| Crystal | Symmetry | Functional | TCW [K] |
|---|---|---|---|
| CuNiAlF₆ | P-31c, no. 163 | r²SCAN+U | -0.46 |
| wurtz-kesterite Ag₂FeSiS₄ | - | r2SCAN | -34 |